Calculated properties

Within ωB97M-V//ωB97X-D3(BJ), the gas-phase electron-impact dissociative ionization e + H₂S₂ → SH⁺ + SH + 2e (parent molecule: disulfane) (remark: not checked against measurements) is found to have a thermochemical threshold energy at 0 K of 13.11 eV.
the gas-phase dissociative electron attachment e⁻ + Al(C5Me5) → Al + C5Me5⁻ was studied in PBE0-D3(BJ)//ωB97X-D3(BJ) (remark: not checked against measurements), where its thermochemical threshold energy at 0 K equals 2.54 eV.
the electron-attachment-induced cleavage of vapor-phase SiH₂BrI into neutral SiH₂I and the atomic bromine anion was studied in ωB97M-V//ωB97X-D3(BJ) (remark: not checked against measurements), where its thermochemical threshold energy at 0 K equals 0.61 eV.
the ionizing electron–Ni(CO)(N₂) collision in the gas phase that yields the Ni(CO) cation, a neutral N₂ fragment and 2 free electrons was studied in B2GP-PLYP-D3(BJ)//ωB97X-D3(BJ) (remark: not checked against measurements), where its thermochemical threshold energy at 0 K equals 9.96 eV.
the gas-phase ion-pair formation e⁻ + Me-amd → CH3NCCH3⁻ + NMe⁺ (rearranged) + e⁻ (parent molecule: the neutral radical of the N,N'-dimethylacetamidinato ligand) was studied in B2GP-PLYP-D3(BJ)//ωB97X-D3(BJ) (remark: not checked against measurements), where its thermochemical threshold energy at 0 K equals 10.36 eV.
Within CCSD(T)//ωB97X-D3(BJ), IrFCl⁺ formation from gas-phase IrFCl₂ (e⁻ + IrFCl₂ → IrFCl⁺ + Cl + 2e⁻) (remark: not checked against measurements) is found to have a thermochemical threshold energy at 0 K of 12.63 eV.
Within PBE0-D3(BJ)//ωB97X-D3(BJ), the process IrO₂H(g) + e⁻ → IrO₂(g) + H⁺(g) + 2e⁻ (remark: not checked against measurements) is found to have a thermochemical threshold energy at 0 K of 17.06 eV.
the gas-phase ion-pair formation e⁻ + AcOEt → CH3CH2OCO⁺ + CH3⁻ + e⁻ (parent molecule: ethyl acetate) was studied in B2GP-PLYP-D3(BJ)//ωB97X-D3(BJ) (remark: not checked against measurements), where its thermochemical threshold energy at 0 K equals 10.87 eV.
Within PBE0-D3(BJ)//ωB97X-D3(BJ), gas-phase S⁺ formation via e⁻ + NbS → Nb + S⁺ + 2e⁻ (remark: not checked against measurements) is found to have a thermochemical threshold energy at 0 K of 15.67 eV.
the gas-phase dissociative electron attachment e⁻ + Rh(hfac)(CO) → Rh(CO)⁻ + hfac (hfac: hexafluoroacetylacetonato) was studied in r2SCAN-D4//ωB97X-D3(BJ) (remark: not checked against measurements), where its thermochemical threshold energy at 0 K equals 2.51 eV.
Within r2SCAN-D4//ωB97X-D3(BJ), the gas-phase dissociative ionization e⁻ + Mg(tBu)Cl → MgCl⁺ + tBu + 2 e⁻ (remark: not checked against measurements) is found to have a thermochemical threshold energy at 0 K of 9.47 eV.
the gas-phase dissociative electron attachment e⁻ + Mg(OH)(OEt) → Mg(OH)⁻ + OEt was studied in B2GP-PLYP-D3(BJ)//ωB97X-D3(BJ) (remark: not checked against measurements; a structure keeps a stray imaginary mode), where its thermochemical threshold energy at 0 K equals 2.99 eV.
the gas-phase dissociative ionization e⁻ + YCl2(SMe) → YCl(SMe) + Cl⁺ + 2 e⁻ was studied in CCSD(T)//ωB97X-D3(BJ) (remark: not checked against measurements), where its thermochemical threshold energy at 0 K equals 18.28 eV.
the gas-phase dissociative electron attachment e⁻ + CF3OCHF2 → CF3OCF2 + H⁻ (parent molecule: difluoromethyl trifluoromethyl ether) was studied in r2SCAN-D4//ωB97X-D3(BJ) (remark: not checked against measurements), where its thermochemical threshold energy at 0 K equals 3.52 eV.
Within CCSD(T)//ωB97X-D3(BJ), the gas-phase ion-pair formation e⁻ + SiH3Me → SiH3⁺ + CH3⁻ + e⁻ (remark: not checked against measurements) is found to have a thermochemical threshold energy at 0 K of 11.77 eV.
Within ωB97M-V//ωB97X-D3(BJ), the gas-phase dissociative ionization e⁻ + SiF(OMe) → SiF⁺ + OCH3 + 2 e⁻ (remark: not checked against measurements) is found to have a thermochemical threshold energy at 0 K of 12.16 eV.
the gas-phase dissociative electron attachment e⁻ + Li(dmae) → Li⁻ + dmae (dmae: 2-dimethylaminoethoxo) was studied in PBE0-D3(BJ)//ωB97X-D3(BJ) (remark: not checked against measurements), where its thermochemical threshold energy at 0 K equals 3.43 eV.
Within PBE0-D3(BJ)//ωB97X-D3(BJ), the gas-phase dissociative electron attachment e⁻ + Co(CO)2(NO)(NH3) → Co(CO)2(NH3)⁻ + NO (remark: not checked against measurements; the double hybrid and the other functionals disagree) is found to have a thermochemical threshold energy at 0 K of 1.67 eV.
Within PBE0-D3(BJ)//ωB97X-D3(BJ), the gas-phase dissociative ionization e⁻ + SnH2Br → SnH2 + Br⁺ + 2 e⁻ (remark: not checked against measurements) is found to have a thermochemical threshold energy at 0 K of 14.18 eV.
Within PBE0-D3(BJ)//ωB97X-D3(BJ), the ionizing electron–Rh(CO)(PH₃) collision in the gas phase that yields the Rh(PH₃) cation, a neutral CO fragment and 2 free electrons (remark: not checked against measurements) is found to have a thermochemical threshold energy at 0 K of 8.64 eV.
the electron-attachment-induced fragmentation of vapor-phase CBr₂ into CBr⁻ and neutral Br was studied in ωB97M-V//ωB97X-D3(BJ) (remark: not checked against measurements), where its thermochemical threshold energy at 0 K equals 1.18 eV.
Within ωB97M-V//ωB97X-D3(BJ), the electron-attachment-induced cleavage of vapor-phase MoO₂FCl into neutral MoO₂Cl and the atomic fluorine anion (remark: not checked against measurements) is found to have a thermochemical threshold energy at 0 K of 2.15 eV.
Within ωB97M-V//ωB97X-D3(BJ), the process LaH₂(NH₂)(g) + e⁻ → LaH(NH₂)(g) + H⁺(g) + 2e⁻ (remark: not checked against measurements) is found to have a thermochemical threshold energy at 0 K of 16.50 eV.
the gas-phase dissociative ionization e⁻ + BMeCl → BMe + Cl⁺ + 2 e⁻ was studied in B2GP-PLYP-D3(BJ)//ωB97X-D3(BJ) (remark: not checked against measurements), where its thermochemical threshold energy at 0 K equals 17.01 eV.
Within CCSD(T)//ωB97X-D3(BJ), the ionizing electron–CH₂CHO collision in the gas phase that yields the HCO cation, a neutral CH₂ fragment and 2 free electrons (parent molecule: vinoxy radical) (remark: not checked against measurements) is found to have a thermochemical threshold energy at 0 K of 12.31 eV.
Within PBE0-D3(BJ)//ωB97X-D3(BJ), the gas-phase dissociative ionization e⁻ + ClOF → ClF + O⁺ + 2 e⁻ (remark: not checked against measurements) is found to have a thermochemical threshold energy at 0 K of 15.62 eV.
Within ωB97M-V//ωB97X-D3(BJ), the gas-phase ion-pair formation e⁻ + N2H2 → NH⁺ + NH⁻ + e⁻ (parent molecule: diazene) (remark: not checked against measurements; a ground state's spin is unsure) is found to have a thermochemical threshold energy at 0 K of 18.38 eV.
the electron-attachment-induced cleavage of vapor-phase InH₃(NH₃) into neutral InH₂(NH₃) and the atomic hydrogen anion was studied in ωB97M-V//ωB97X-D3(BJ) (remark: not checked against measurements), where its thermochemical threshold energy at 0 K equals 2.43 eV.
the gas-phase ion-pair formation e⁻ + SiHMe(OEt) → SiH(OEt)⁺ + CH3⁻ + e⁻ was studied in CCSD(T)//ωB97X-D3(BJ) (remark: not checked against measurements), where its thermochemical threshold energy at 0 K equals 10.49 eV.
the CHF₂⁻ + OCH₃ channel of dissociative attachment to CHF₂OCH₃ in the gas phase (parent molecule: difluoromethyl methyl ether) was studied in PBE0-D3(BJ)//ωB97X-D3(BJ) (remark: not checked against measurements), where its thermochemical threshold energy at 0 K equals 3.59 eV.
the gas-phase dissociative ionization e⁻ + AuMe(PF3) → Au(PF3)⁺ + CH3 + 2 e⁻ was studied in r2SCAN-D4//ωB97X-D3(BJ) (remark: not checked against measurements), where its thermochemical threshold energy at 0 K equals 10.55 eV.
the gas-phase dissociative ionization e⁻ + c-C3F6O → C3F5O⁺ (SMILES FC(F)(F)[C]1OC1(F)F) (rearranged) + F + 2 e⁻ (parent molecule: hexafluoropropylene oxide) was studied in PBE0-D3(BJ)//ωB97X-D3(BJ), where its thermochemical threshold energy at 0 K equals 13.48 eV.